Crystal & Space group & Case & Method & Result \\
\hline
Ti$_{2}$HfBa$_{3}$O$_{9}$ & No. 38 & - & SCAN & mean electron effective mass 0.94 electron masses \\
Pt2Al9 & P21/c & +2.25% biaxial strain in the (001) plane & GGA-PBEsol & longest distance from Al to its first shell of neighbours 3.154 Å; strain normal to the (001) plane -1.930 % \\